RhAl in Pm-3m, free-standing 1.2 nm diameter [110] nanowire, 36 atoms per repeat, as Al18Rh18, 300 K, current along the wire by RPBE on rescaled r2SCAN geometries (remark: not checked against measurements) => majority-spin fraction of the ballistic conductance 52 %